Simulation summary

According to a mean-field microkinetic model on RPBE//rev-vdW-DF2 (worse than guessing on published processes), rhodium thermal ALD on Rh(100), metal precursor [RhCl(CO)2]2, co-reactant O2 (doses: 10 Pa for 2 s then 100 Pa for 10 s, with 5 s purges) (remark: this model missed its lab check; the model has no sink for the precursor's carbon, so any that stays limits growth; saturation is unsure, as dense layers rebuild the surface; unlimited, CVD-like growth from an endless supply of gas) has a net number of Rh atoms deposited per unit area per cycle at 200 °C of 9.4 atoms/nm² and a net number of Rh atoms deposited per unit area per cycle at 300 °C of 330 atoms/nm².